compound	system	functional	remark	result
N-on-O substitutional defect near the amorphous HfO2/amorphous In3GaZn2O8 heterointerface	2.6 Å from interface 1 in a-In3GaZn2O8, coordinated by 3 In and 1 Zn	HSE	one site in one model; its depth differs with its charge; this method missed its lab check	isotropic N-14 hyperfine coupling of the atom with the most spin (charge state +4) 54.7 MHz
Ga vacancy near the GaN(1-100)/SiO2 interface	6.3 Å inside the GaN layer from interface no. 1, 4-fold N coordination	HSE	one site in one model; this method missed its lab check	isotropic N-14 hyperfine coupling of the atom with the most spin (charge state -2) 39.1 MHz
N-on-O substitutional defect near the amorphous SiO2/amorphous InGaZnO4 heterointerface	layer: amorphous SiO2, distance from interface 1: 5.5 Å, bonded atoms: 2 Si	HSE	one site in one model; this method missed its lab check	isotropic N-14 hyperfine coupling of the atom with the most spin (charge state +3) 46.7 MHz
N-on-O substitutional defect near the amorphous Al2O3/amorphous InGaZnO4 heterointerface	2.7 Å deep in the a-InGaZnO4 layer measured from interface 2, bonded to 1 Ga, 2 In and 1 Zn	HSE	one site in one model; the defect moves or rebonds away from this site; this method missed its lab check	isotropic N-14 hyperfine coupling of the atom with the most spin (charge state +4) 43.9 MHz
Al vacancy near the interface of pseudomorphic Al0.25Ga0.75N on GaN(0001)	1.0 Å into the Al0.25Ga0.75N from interface 2, the N-face (000-1) of GaN against Al0.25Ga0.75N, site bonded to 4 N	HSE	one site in one model; this method missed its lab check	isotropic N-14 hyperfine coupling of the atom with the most spin (charge state -2) 37.9 MHz
N on O's site with added H near the interface of amorphous HfO2 on amorphous InGa3Zn2O8	0.6 Å into the amorphous InGa3Zn2O8 from interface 1	HSE	one site in one model; the passivant doesn't stay bonded at the defect; this method missed its lab check	isotropic N-14 hyperfine coupling of the atom with the most spin (charge state +5) 47.9 MHz
•N≡Si2Ga dangling bond with an added F, near the interface of Si3N4 on polar-face Al0.25Ga0.75N	within amorphous Si3N4, 1.4 Å from interface 1 (Al0.25Ga0.75N (0001), metal face, against Si3N4)	HSE	one site in one model; this method missed its lab check	isotropic N-14 hyperfine coupling of the atom with the most spin (charge state +1) 27.3 MHz
a Ga vacancy near the interface of Al2SiO5 on GaN(0001)	0.8 Å into the GaN from interface 1, the Ga face, (0001), of GaN against Al2SiO5, at a site bonded to 3 N + 1 O	HSE	one site in one model; the defect moves or rebonds away from this site; this method missed its lab check	isotropic N-14 hyperfine coupling of the atom with the most spin (charge state +4) 36.1 MHz
V_O + N near the interface of o-Hf0.5Zr0.5O2(100) on amorphous Al2O3	a-Al2O3 side of interface 1, d = 0.7 Å	HSE	one site in one model; this method missed its lab check	isotropic N-14 hyperfine coupling of the atom with the most spin (charge state 0) 18.1 MHz